CoCp2 adsorbed on Si(111), with one H on each top Si atom, coverage 0.87 per nm², intact | r²SCAN+rVV10 (remark: the gap nearly closes, so it's sensitive to the cell and method) | closest nonbonded contact between adsorbate Co and surface H 3.22 Å | largest-magnitude change in Co-C bond length on adsorption (signed) -0.018 Å
CoCp(CO)2 adsorbed on β-Si3N4(0001) with 6.0 OH and 6.0 NH per nm², associative (non-dissociative) adsorption at 0.67 nm⁻² | r²SCAN+rVV10 (remark: the surface is metastable, as it has a lower form) | closest nonbonded contact between adsorbate Co and surface H 2.46 Å | largest-magnitude change in Co-C bond length on adsorption (signed) 0.031 Å | largest change in C-C bond length on adsorption 0.015 Å
CoCp(CO)2 adsorbed on hydroxylated α-Al2O3(0001), with 15.3 bridging OH per nm², associative (non-dissociative) adsorption at 0.73 nm⁻² | r²SCAN+rVV10 | closest nonbonded contact between adsorbate Co and surface H 2.60 Å | largest-magnitude change in Co-C bond length on adsorption (signed) 0.040 Å | largest change in C-C bond length on adsorption -0.021 Å